{"formula": "Pd₅PtAu₂", "sg": "No. 55", "xc": "r2SCAN", "Im ε_inter at ħω = 0.5 eV": 78, "Im ε_inter at ħω = 0.75 eV": 51, "Im ε_inter at ħω = 1 eV": 38, "Im ε_inter at ħω = 1.25 eV": 31, "Im ε_inter at ħω = 1.5 eV": 26, "Im ε_inter at ħω = 2 eV": 17}
{"formula": "La₃Cu₄Ga₂", "sg": "No. 12", "xc": "r2SCAN", "shortest Cu–Ga bond length [angstrom]": 2.53, "shortest La–Cu bond length [angstrom]": 2.97}